[r2SCAN] α-Zn₃V₂O₈: hole eff. mass (directional harmonic avg.) = 1.530 m0
[PBEsol] In₃Al₂GaS₆, sheet (remark: doubtful): hole eff. mass (directional harmonic avg.) = 0.382 m0
[SCAN] SnPtSe4, sheet: hole eff. mass (directional harmonic avg.) = 0.443 m0
[PBE] Al₂PAs (space group R3m), external pressure of 8 GPa: hole eff. mass (directional harmonic avg.) = 0.302 m0
[LDA] TiZrSi₂O₈ (space group I4̄m2): hole eff. mass (directional harmonic avg.) = 2.122 m0
[r2SCAN] KScTi₂O₆ (space group Amm2), at the lattice parameters of KScZr₂O₆: hole eff. mass (directional harmonic avg.) = 1.793 m0
[PBE] GeSi3O8 (space group C2), +0.5% biaxial strain in the (001) plane (remark: doubtful): hole eff. mass (directional harmonic avg.) = 2.401 m0
[rVV10] InScAl₂N₄ (space group P3m1): hole eff. mass (directional harmonic avg.) = 0.822 m0
[PBE] WMoO₆ (space group P4cc), (001) biaxial strain, ε = -0.5% (remark: doubtful): hole eff. mass (directional harmonic avg.) = 1.220 m0
[PBE] Na3SbSeS3 (space group R3m): hole eff. mass (directional harmonic avg.) = 0.968 m0
[GFN1-xTB (tight binding)] HfSi₅C₆ (space group P3m1): hole eff. mass (directional harmonic avg.) = 1.944 m0, VRH shear modulus G = 43.22 GPa, E_Hill = 119.8 GPa, C11 = 342.6 GPa, C12 = 108.7 GPa
[r2SCAN] CsRbClI (space group P4mm), under biaxial strain of -3.6% in the (001) plane, other dimensions fixed (remark: doubtful): hole eff. mass (directional harmonic avg.) = 1.129 m0